When a free-standing (0001) film of 4 cation layers cut from hexagonal (P-3m1) La2O3 (indexed using lattice parameters 3.9, 3.9 and 6.1 Å, 2×2 simulation cell, 3 H2O per 53 Å² added to each of the two surfaces) is calculated with r²SCAN+rVV10 (remark: not checked against measurements; the film left that phase as it relaxed, and what it became depends on the search; the phase may yet survive in DFT), the excess normal force per unit width per face along the 7.86 Å cell edge (positive in tension) is 0.09 N/m, the surface excess stress per side of the slab, at right angles to the 7.86 Å cell axis (negative if compressive) is 0.09 N/m and the excess shear stress per face along the 7.86 Å cell edge (absolute value) is 0.00 N/m.